DFT results

A C atom (bonded to 2 H, C and Al; one of 3 alike) of intact adsorbed AlEt3 on amorphous SiO2 with 4.1 OH per nm² (coverage 0.69 per nm²) was studied in PBEsol ΔSCF on r²SCAN+rVV10 geometries (remark: not checked against measurements; one small patch, and a learned potential made the glass; the surface is metastable, as it has a lower form; at best metastable, as a reacted form is lower), where its core-level C 1s binding-energy shift (relative to C bonded to 2 H, C and Al in gaseous AlEt3) equals -1.01 eV.
Within PBEsol ΔSCF on r²SCAN+rVV10 geometries, a C atom (bonded to 3 H and C) of intact adsorbed acetic acid on amorphous Al2O3 with 7.2 F per nm² (coverage 0.90 per nm²) (remark: not checked against measurements; one small patch, and a learned potential made the glass; the surface is metastable, as it has a lower form) is found to have a core-level C 1s binding-energy shift (relative to C bonded to 3 H and C in gaseous AcOH) of 1.03 eV.
A C atom (in C2H6Al; bonded to 3 H and Al, and to Ru of the surface) of reacted AlMe3 (split into C2H6Al (on O and Ru) and CH3 (on Ru)) on O-precovered Ru(0001) (0.25 ML, hcp sites, 2×2) (surface concentration Γ = 0.99 nm⁻²) was studied in r²SCAN ΔSCF on r²SCAN+rVV10 geometries (remark: not checked against measurements; other products may be lower), where its core-level C 1s binding-energy shift (relative to C bonded to 3 H and Al in gaseous AlMe3, after adding the adsorbate-free surface's work function) equals -0.91 eV, its initial-state part of the C 1s shift (relative to C bonded to 3 H and Al in gaseous AlMe3, after adding the adsorbate-free surface's work function) equals 1.83 eV and its final-state (screening) part of the C 1s shift (relative to C bonded to 3 H and Al in gaseous AlMe3, after adding the adsorbate-free surface's work function) equals -2.74 eV.